SevenNet-l3i5 (machine-learned potential) run on dittmarite-type KH2NiPO5 finished: lowest optical phonon frequency at Γ (imaginary shown as negative) = -86.90 cm-1
r2SCAN+rVV10 run on monoclinic MgHf2S4 in C2/m finished: density of states within about 0.2 eV of the Fermi energy = 0.377 states/eV per atom